Computed values

Calculations on a neutral native Ta interstitial in tantalum niobium nitride (Ta7NbN4) [P3m1] (supercell of 48 atoms) with r2SCAN yield a DOS within ~0.4 eV of EF of 0.430 states/eV per atom.
With HSEsol, we obtain for strontium zinc gallium germanide (Sr2ZnGa4Ge3) [P-4m2] a DOS within ~0.4 eV of EF of 0.244 states/eV per atom.
Calculations on a Sc-for-Ta substitution (next to 3 S and 3 Se) in Hf2Ta2SSe7 [P3m1] (1 out of 6) with rev-vdW-DF2 yield a DOS within ~0.4 eV of EF of 0.329 states/eV per atom.
With r2SCAN, we obtain for a Pt-for-Au substitution (next to 12 Pd) in intermetallic Pd8Au3 [C2/m] (1 out of 9) a DOS within ~0.4 eV of EF of 1.394 states/eV per atom.
Calculations on Y substituting for La in La2ScPd4Sb3 [C222] (1 in 6) with r2SCAN+SOC yield a DOS within ~0.4 eV of EF of 0.474 states/eV per atom.
With LDA, we obtain for a Bi-for-Al substitution (site 1 of 2) in aluminum zirconium carbide (Al4Zr2C5) [R-3m] (1 out of 12) a DOS within ~0.4 eV of EF of 0.086 states/eV per atom.
With r2SCAN+SOC, we obtain for a Ni-for-Al substitution in intermetallic YGa4Al [Pmma] (1 out of 4) a DOS within ~0.4 eV of EF of 0.372 states/eV per atom.
With HSE06, we obtain for a Li-for-Si substitution in niobium silicide (Nb3Si2) [P4/mbm] (x_Li = 4.17%) a DOS within ~0.4 eV of EF of 0.387 states/eV per atom.
With BEEF-vdW, we obtain for Mg substituting for Sc in ScBiRu2O6 [R3] (1 in 4) (remark: doubtful: the average over energy may be far from the value at the Fermi level itself, and can even change the other way) a DOS within ~0.4 eV of EF of 0.716 states/eV per atom.
With r2SCAN, we obtain for a La-for-Ba substitution in barium titanium oxide (Ba2Ti5O9) [P4/mmm] (1 out of 4) a DOS within ~0.4 eV of EF of 0.313 states/eV per atom.
With vdW-DF-C09, we obtain for a W-for-Zr substitution in hafnium zirconium nitride (Hf3ZrN2) [P-3m1] (1 out of 6) a DOS within ~0.4 eV of EF of 0.646 states/eV per atom.
With PBEsol, we obtain for a S-for-As substitution in In2AsSb [P4/nmm] (1 out of 8) a DOS within ~0.4 eV of EF of 0.404 states/eV per atom.
With r2SCAN+rVV10, we obtain for intermetallic La6IrCoPt2 [R3] a DOS within ~0.4 eV of EF of 0.757 states/eV per atom.
Calculations on a B-for-C substitution in uranium ruthenium carbide (U2RuC2) [I4/mmm] (1 out of 10) with LDA yield a DOS within ~0.4 eV of EF of 1.527 states/eV per atom, a total magnetic moment per cell of 0.000 Bohr magnetons and a largest atomic spin magnetic moment of 0.000 Bohr magnetons.
With PBEsol, we obtain for a Cu-for-Pt substitution (13-fold site) in platinum palladium germanide (Pt2PdGe) [Fmmm] (1 out of 16) a DOS within ~0.4 eV of EF of 0.325 states/eV per atom.
With r2SCAN+SOC, we obtain for a Hf-for-Ta substitution in intermetallic TaRh [P4/nmm] (1 out of 16) a DOS within ~0.4 eV of EF of 0.841 states/eV per atom.